Computed values

## Ir<sub>3</sub>Te<sub>4</sub>Se<sub>2</sub> (C2/m)
r2SCAN meta-GGA results
Ir–Se nearest-neighbor distance: 2.48 Å
Ir–Te nearest-neighbor distance: 2.61 Å

## HgNpGe<sub>2</sub>O<sub>8</sub> (C2/m)
r2SCAN meta-GGA results
formation energy: -1.87 eV per atom

## CsPdHg<sub>3</sub> (Pm-3m)
r2SCAN meta-GGA results
atomic volume: 31.2 A^3/atom

## Zr3Pt3In2Al (Amm2)
r2SCAN meta-GGA results
Al quadrupolar coupling constant C<sub>Q</sub> (absolute value): 1.64 MHz
Al NQR frequency ν<sub>NQR</sub> (highest line): 0.491 MHz

## Ba<sub>4</sub>LaSe<sub>5</sub> (I4/mmm)
r²SCAN+rVV10 results
elastic stiffness constant C<sub>11</sub>: 78.2 GPa
elastic stiffness constant C<sub>12</sub>: 47.0 GPa
elastic stiffness constant C<sub>13</sub>: 13.5 GPa
elastic stiffness constant C<sub>33</sub>: 108 GPa
elastic stiffness constant C<sub>44</sub>: 16.6 GPa
elastic stiffness constant C<sub>66</sub>: 49.1 GPa

## TaOBr<sub>2</sub> (C2/m)
r²SCAN+rVV10 results
calculated band gap E<sub>g</sub>: 1.13 eV

## Pd5Si3 (C2/c)
r2SCAN meta-GGA results
elastic stiffness constant C<sub>44</sub>: 38.3 GPa
elastic stiffness constant C<sub>55</sub>: 57.5 GPa
elastic stiffness constant C<sub>66</sub>: 49.7 GPa
elastic stiffness constant C<sub>15</sub>: 11.6 GPa
elastic stiffness constant C<sub>25</sub>: -1.5 GPa
elastic stiffness constant C<sub>35</sub>: 10.7 GPa

## CsVCl14 (C2)
r²SCAN+rVV10 shifted to the HSE06 gap results
index of refraction at 589 nm approximately perpendicular to the bc-plane: 0.87
refractive index n<sub>b</sub> at 589 nm: 1.83
principal index of refraction at λ = 589 nm with vibration direction 10° from c: 2.29

## Ra<sub>2</sub>GdAg<sub>5</sub>S<sub>6</sub> (C2/m)
HSE06 hybrid DFT results
calculated band gap E<sub>g</sub>: 2.30 eV

## In<sub>3</sub>O<sub>3</sub>N (Ima2)
r2SCAN meta-GGA results
2p orbital population per N atom (occupied states): 4.2
occupied N 2p band center relative to the Fermi level: -2.11 eV

## AgRhCl<sub>6</sub> (C2/m)
r²SCAN+rVV10 results
Rh–Cl nearest-neighbor distance: 2.31 Å
Ag–Cl nearest-neighbor distance: 2.40 Å

## K<sub>2</sub>Na<sub>2</sub>NpO<sub>4</sub> (C2/m)
r²SCAN+U results
Na quadrupolar coupling constant C<sub>Q</sub> (absolute value): 4.26 MHz
Na NQR frequency ν<sub>NQR</sub> (highest line): 2.42 MHz

## ordered YPt<sub>2</sub>In<sub>0.5</sub>Ga<sub>1.5</sub> (P-4m2)
r2SCAN meta-GGA results
4d orbital population per Y atom (occupied states): 1.9
occupied Y 4d band center relative to the Fermi level: -2.83 eV
5d orbital population per Pt atom (occupied states): 9.0
occupied Pt 5d band center relative to the Fermi level: -3.73 eV
5s orbital population per In atom (occupied states): 1.0
occupied In 5s band center relative to the Fermi level: -6.41 eV

## Li<sub>2</sub>YScTe<sub>4</sub> (P2/m)
r²SCAN+rVV10 results
Sc–Te nearest-neighbor distance: 2.95 Å
Li–Te nearest-neighbor distance: 2.96 Å
Y–Te nearest-neighbor distance: 3.05 Å

## C12H14AgN7O3 (C2/c)
r²SCAN+rVV10 results
effective mass of electrons at an angle of 8° to the crystallographic a axis: 12 m₀
effective mass of electrons at an angle of 8° to the normal of the ab plane: 16 m₀
b-axis electron effective mass: 37 m₀

## Mg2RuGa6 (P-3m1)
r2SCAN meta-GGA results
σ<sub>abs</sub>/V for a small spherical nanoparticle in water at λ = 400–700 nm: 11 μm²/μm³
σ<sub>abs</sub>/V for a small spherical nanoparticle in water at λ = 700–1350 nm: 3.8 μm²/μm³